First-principles data

* Ca2CrPO7 (Cm): r2SCAN meta-GGA unit-cell edge length a 7.054 Å, unit-cell parameter b 9.157 Å, cell length c 4.787 Å
* ordered GaSe0.25S0.75 (C2/m, #12), two-dimensional structure, 1 layer: rVV10 heat of formation -0.64 eV per atom
* Y4SnTe4 (C2/m), (010) surface, 6.4 Å film: SCAN+rVV10 D(E) averaged from about 0.2 eV below to about 0.2 eV above E_F 0.531 states/eV per atom
* Nb2CuAl3 (P6_3/mmc, #194): HSE03 D(E) averaged from about 0.4 eV below to about 0.4 eV above E_F 0.220 states/eV per atom
* ordered In0.6Ga0.4P(100) slab (C2, #5), 4.5 Å film: r2SCAN meta-GGA mean distance to the closest neighbouring atom 2.385 Å, film thickness (nucleus to nucleus) 3.357 Å, minimum atomic pair distance r_min 2.209 Å
* RbInP (C2/m, #12), neutral indium vacancy (V_In), 36-atom cell: DFT (PBEsol) (remark: doubtful) total spin moment m_s of the cell 0.499 μ_B, largest atomic spin magnetic moment 0.126 μ_B
* Pb2CdSnSe4 (R3m, #160): revTPSS electron effective mass 0.14 m_0
* Au3Cu (Pm-3m, #221), substitutional hafnium impurity at the gold site (Hf_Au), 16.7% Hf: DFT (PBEsol) D(E) averaged from about 0.4 eV below to about 0.4 eV above E_F 0.534 states/eV per atom
* VSn2PtSe8 (P2/m): HSE03 largest atomic spin magnetic moment 1.863 μ_B
* SrCaAuSi3 (Fmmm, #69), substitutional arsenic impurity at the silicon site (As_Si) (site 1 of 2), 1 in 12: AM05 (remark: doubtful: it includes the strain energy of another functional's geometry) substitutional energy -0.01 eV
* SnGe7Se3Te5 (Pm), neutral Ge vacancy (site 1 of 7), 32-atom cell: HSE06 hybrid DFT theoretical largest spacing between adjacent energy levels near the Fermi level 0.531 eV, theoretical energy gap between occupied and unoccupied states 0.000 eV
* Cr3Si-type Ta3Pt: AM05 (remark: doubtful: it includes the strain energy of another functional's geometry) heat of formation -0.42 eV per atom